Computed values

Within PBEsol on HSE06 geometries, the Te-Pt pair (Te_Si–Pt_Si) in diamond cubic silicon (space group Fd-3m) (charge +1, spin 1/2, about Cs symmetry, nucleus: Pt with 3 Si at 2.32 to 2.33 Å and 1 Te at 2.59 Å, part of the defect and with the most spin) (remark: transition-metal guests' couplings missed their lab check; much of the isotropic part may be the PAW potential's error; the orbital term is left out, and may be large) is found to have an isotropic ¹⁹⁵Pt hyperfine coupling a of -62.9 MHz.

A Pt-for-Ga substitution (Pt_Ga) in α-gallium nitride (charge +1, spin 1, about Cs symmetry, nucleus: Pt with 4 N at 1.99 to 2.11 Å, part of the defect and with the most spin) was studied in DFT-HSE06 (remark: transition-metal guests' couplings missed their lab check; the ground state is unsure; much of the isotropic part may be the PAW potential's error; the orbital term is left out, and may be large), where its isotropic ¹⁹⁵Pt hyperfine coupling a equals -994 MHz.